DFT results

At the PBE level, Ge1 Si1 Sn2 (Pmm2) (uniaxial strain ε = -2.25% along [100]) shows a longest Si–neighbour distance in the first coordination sphere of 2.632 Å and a ⟨ε⊥⟩ of 0.559 %.

Experimentally, Al0.5In0.5N (alloy, wurtzite, P63mc) has an optical gap of 2.56 eV (film, sputtered on sapphire, degenerate n-type 10^20-10^21 cm-3, Burstein-Moss shifted). According to PBE+D3(BJ), InAlN2 (P3m1) (+1.5% uniaxial strain along [1-100]) has a computed direct gap Eg,dir of 0.963 eV.

According to r2SCAN, Ag1 Mo1 (Pm-3m) has a D(E) averaged from about 0.2 eV below to about 0.2 eV above EF of 1.277 states/eV per atom.

According to PBEsol, a sheet of Bi2Sb4Se6Te3 has a conduction-band effective mass of 0.09 m0.

At the PBEsol level, Hf2 N3 Ti1 (P-3m1) (-4.5% biaxial strain in (0001), no Poisson relaxation) shows a computed energy band gap of 0.00 eV.

According to PBEsol, Ba2 Fe1 O6 V1 (Pmm2) has a longest V–neighbour distance in the first coordination sphere of 1.932 Å.

According to LDA, In1 N3 Sc2 (Immm) has a mean atomic volume of 11.4 Å³ per atom.

According to PBE, La1 Li2 Pb1 (Fm-3m) has a mean atomic volume of 22.7 Å³ per atom.

According to PBE, Fe2 Mn1 Pt1 (P-6m2) (remark: doubtful) has a bare c-axis plasma frequency ωp,c of 3.810 eV, a bulk resistivity × MFP, directional mean of 6.786 10⁻¹⁶ Ω m², an in-plane ρλ product of 6.165 10⁻¹⁶ Ω m² and an out-of-plane (c-axis) ρλ product of 8.498 10⁻¹⁶ Ω m².

In experiments on PbS (Fm-3m) at ambient pressure, the hole mass is 0.1 m_e. In experiments on PbS (galena, Fm-3m) at ambient pressure, the melting point is 1117 °C. At the r2SCAN level, B1 PbS (under 1 GPa pressure) shows a direction-averaged hole mass mh (harmonic mean) of 0.141 m0 and a Tm of 1546 K.

According to HSE06, Cu4 Ga1 In3 O8 (P2/m) (uniaxial strain ε = +1% along [100]) has a computed direct gap Eg,dir of 1.903 eV.

At the PW91 level, FeIrNi2 (Pmm2) shows a computed energy band gap of 0.00 eV.

At the RPBE level, Hf1 O6 Sn1 Sr2 (P4/mmm) shows a conduction-band effective mass of 0.36 m0.

At the PET-OMAD-S (machine-learned potential) level, Hf1 N1 (P63/mmc) (under 5 GPa pressure) shows a min. optical phonon freq. at Γ (imag. as negative) of 129.4 cm^-1.

At the PBEsol level, Al1 Au1 Cu2 (F-43m) (in the unit cell of Cu2AuSn) shows a D(E) averaged from about 0.2 eV below to about 0.2 eV above EF of 0.290 states/eV per atom and an average electron speed at the Fermi level of 11.82 10⁵ m/s.

At the PBEsol level, Al6 Co1 Rh5 (Cmmm) (remark: doubtful: it includes the strain energy of another functional's geometry) shows a ΔEf of -1.00 eV per atom.